DFT results

| crystal | symmetry | functional | remark | result |
|---|---|---|---|---|
| bilayer MgCl2 (space group 164) | - | r²SCAN+rVV10 | - | work of separation 0.170 J/m2; shear stiffness 9.56 GPa/nm; interlayer gap measured between outermost atom centers 3.11 Å |
| tetragonal KN3 (112)/cubic Ge (100) interface, coincidence cell 2 | - | r²SCAN+rVV10 with HSE06 band edges | - | VBO (KN3 − Ge) -3.39 eV; CBO (KN3 − Ge) 1.46 eV |
| monoclinic In2Ge2O7 (111) with an orthorhombic BaAu2P4 (001) overlayer | - | r²SCAN+rVV10 | - | d_min (film–substrate) 1.60 Å |
| high-temperature BaSiO3 (001) with a face-centered cubic Al (111) overlayer, coincidence cell 2 | - | r²SCAN+rVV10 | this method failed a lab check: work of separation | work of separation 0.802 J/m2 |
| R3m GeTe(11-20) on I4/mmm Ba2ZrO4(001) | - | r²SCAN+rVV10 with HSE06 band edges | - | VBO (GeTe − Ba2ZrO4) 1.80 eV; CBO (GeTe − Ba2ZrO4) -2.11 eV |
| Re/InGaP2 (001) metal-semiconductor junction | - | r²SCAN with HSE06 band edges | this method failed a lab check: a barrier's change between two contacts on one III–V crystal; this method failed a lab check: a barrier's change between two nitrides or other such compounds on Si or Ge | φ_Bn 0.668 eV; φ_Bp 1.07 eV |
| cubic Mg3NF3 (100) with an orthorhombic perovskite BaTiO3 (100) overlayer | - | r²SCAN+rVV10 | - | work of separation 3.09 J/m2; d_min (film–substrate) 2.02 Å; interface dipole Δ 1.29 eV |
| cubic SrO (100) with a half-Heusler TmNiSb (110) overlayer | - | r²SCAN+rVV10 | - | work of separation 0.970 J/m2; d_min (film–substrate) 2.16 Å; interface dipole Δ 2.41 eV |
| stack of two TaRuSe4 monolayers | - | r²SCAN+rVV10 | this method failed a lab check: work of separation | work of separation 0.360 J/m2 |
| cubic TaIr3 (110)/cubic PtP2 (100) contact, coincidence cell 3 | - | r²SCAN+rVV10 with HSE06 band edges | this method failed a lab check: a barrier's change between two metals on one substrate | φ_Bn 1.11 eV; φ_Bp 0.650 eV |
| rhombohedral Ga2O3 (01-12) with a tetragonal Ba3SiO5 (001) overlayer | - | r²SCAN+rVV10 | - | work of separation 1.28 J/m2; d_min (film–substrate) 1.81 Å; interface dipole Δ -2.79 eV |
| cubic Ge (100) with a cubic KMnF3 (100) overlayer | - | r²SCAN+rVV10 | - | work of separation 0.602 J/m2; d_min (film–substrate) 2.01 Å; interface dipole Δ -1.45 eV |
| cubic antiperovskite Na3OCl (100)/cubic SrS (100) interface | - | r²SCAN+rVV10 with HSE06 band edges | - | VBO (Na3OCl − SrS) -0.310 eV; CBO (Na3OCl − SrS) -0.0648 eV |
| Pnma BaBr2(001) on Immm Rb2PtS2(011), fit 2 | - | r²SCAN+rVV10 with HSE06 band edges | - | VBO (BaBr2 − Rb2PtS2) -2.48 eV; CBO (BaBr2 − Rb2PtS2) 0.302 eV |
| orthorhombic FeSe2 (101) with a rhombohedral Ni3S2 (10-11) overlayer | - | r²SCAN+rVV10 | - | d_min (film–substrate) 2.24 Å; interface dipole Δ 0.118 eV |
| Ge/Si1−xGex (x = 0.25) interface, coherently strained to (001)-oriented Si0.03Ge0.97 | - | HSE06 + spin-orbit coupling | - | CBO (Si0.75Ge0.25 − Ge) -0.568 eV; VBO (Ge − Si0.75Ge0.25) 0.411 eV; calculated band gap of Ge 0.715 eV; calculated band gap of Si0.75Ge0.25 0.557 eV |
| cubic SrS (100) with a hexagonal WC (10-10) overlayer | - | r²SCAN+rVV10 | this method failed a lab check: work of separation | work of separation 0.864 J/m2 |
| smithsonite (ZnCO3) | R-3c | r²SCAN+rVV10, for its lowest face | - | surface energy γ 0.67 J/m2; E_vac − E_VBM for this surface 7.00 eV |
| orthorhombic Ag2O3 (010) with a TiO2 (112) [I41/amd] overlayer, coincidence cell 2 | - | r²SCAN+rVV10 | - | work of separation 1.25 J/m2; d_min (film–substrate) 1.91 Å; interface dipole Δ 0.628 eV |
| I4/mmm MoSi2(001) on P-1 HfZrO4(001) [baddeleyite (001)] | - | r²SCAN+rVV10 | this method failed a lab check: work of separation | work of separation 1.61 J/m2 |
| tetragonal K2HgO2 (001)/cubic SiGe (110) interface | - | r²SCAN+rVV10 with HSE06 band edges | - | VBO (K2HgO2 − SiGe) -0.715 eV; CBO (K2HgO2 − SiGe) 1.56 eV |
| tetragonal TeO2 (110) with a tetragonal Ta5Si3 (110) overlayer | - | r²SCAN+rVV10 | this method failed a lab check: work of separation | work of separation 3.89 J/m2 |
| Ni (111) in contact with Ti-terminated PbTiO3 (100) (tetragonal perovskite structure) | - | r²SCAN+rVV10 | this method failed a lab check: a work of adhesion's change between two substrates | work of separation 1.71 J/m2; W_adh (upper limit 2 × metal surface energy) 1.71 J/m2; wetting angle 108 ° |
| P63/mmc C(0001) on I-42m Ag2BaGeS4(110) | - | r²SCAN+rVV10 | this method failed a lab check: work of separation | work of separation 0.294 J/m2 |
| cubic AlP (100) with a full-Heusler Co2MnGe (100) overlayer, coincidence cell 2 | - | r²SCAN+rVV10 | this method failed a lab check: work of separation | work of separation 3.62 J/m2 |
| In0.1875Al0.6875Ga0.125N/GaN on GaN(10−10) | - | HSE06 + spin-orbit coupling | this method failed a lab check: barrier for holes | VBO (In0.1875Al0.6875Ga0.125N − GaN) -0.333 eV |
| hexagonal MoSe2 (0001) with a rhombohedral AlF3 (10-11) overlayer | - | r²SCAN+rVV10 | - | work of separation 0.163 J/m2; d_min (film–substrate) 3.05 Å; interface dipole Δ 0.212 eV |
| cubic C (111) with a face-centered cubic Al (111) overlayer, coincidence cell 2 | - | r²SCAN+rVV10 | - | d_min (film–substrate) 2.08 Å |
| (110) luzonite Ga0.75Al0.25As surface | P-43m, cubic | r²SCAN | - | specific surface energy 0.75 J/m2 |
| TaN (10-10) [P-6m2] with a bct In (101) overlayer, coincidence cell 3 | - | r²SCAN+rVV10 | - | work of separation 1.17 J/m2; d_min (film–substrate) 2.35 Å; work function difference (In minus TaN) -1.46 eV |
| Ir (001) in contact with CuAlO2 (01−12) (delafossite structure) | - | r²SCAN+rVV10 | this method failed a lab check: a work of adhesion's change between two substrates | work of separation 1.77 J/m2; W_adh (upper limit 2 × metal surface energy) 1.77 J/m2; wetting angle 120 ° |
| cubic CdSe (110)/tetragonal Ba2OTe (001) interface | - | r²SCAN+rVV10 with HSE06 band edges | - | VBO (CdSe − Ba2OTe) -0.190 eV; CBO (CdSe − Ba2OTe) -1.22 eV |